First-principles data

Task: estimate the r2SCAN meta-GGA result for Zr4CuAl [P4/mmm].
Answer: mean atomic volume 20.0 Å³/atom

Q: What does PET-OMat-S (machine-learned potential) give for AgVS2 [R3m]?
A: The mean atomic volume is 16.9 Å³/atom.

Task: estimate the MACE-MPA-0 (machine-learned potential) result for HfTi2Cr2N5 [R3m] (R3m order with 30% unlike pairs) (remark: not the ground state).
Answer: mean atomic volume 9.6 Å³/atom

Q: What does HSE06 hybrid DFT give for rhombohedral IrCo₃Ag₄Te₈ [R3̄m] ((0001) in-plane biaxial strain of -1%)?
A: The mean atomic volume is 25.4 Å³/atom.

Q: What does DFT (PBEsol) give for tetragonal SnPb₂SrTe₄ [P4/mmm]?
A: The mean atomic volume is 33.7 Å³/atom.

Q: What does r2SCAN meta-GGA give for monoclinic Zn₂BeTe₂Se [Cm]?
A: The mean atomic volume is 24.7 Å³/atom.

Task: estimate the PET-OMat-S (machine-learned potential) result for Ta2WB6 [R-3m] (-1% uniaxial strain along [11-20]).
Answer: mean atomic volume 9.1 Å³/atom

Task: estimate the PET-OMat-S (machine-learned potential) result for monoclinic Al₄CoNb₂ [Cm].
Answer: mean atomic volume 15.5 Å³/atom

Task: estimate the BEEF-vdW result for cubic Sc₆Mg₂O [Fm3̄m].
Answer: mean atomic volume 21.0 Å³/atom

Q: What does r2SCAN meta-GGA give for Zr4Pd4In2BiSb [I-4] (+0.5% biaxial strain in the (001) plane)?
A: The mean atomic volume is 21.9 Å³/atom.

Q: What does DFT (PBEsol) give for BaSrRu2O6 [P63/mmc] (at 2 GPa)?
A: The mean atomic volume is 12.6 Å³/atom.

Task: estimate the DFT (PBEsol) result for monoclinic Sc₆P₄SeS [C2].
Answer: mean atomic volume 18.2 Å³/atom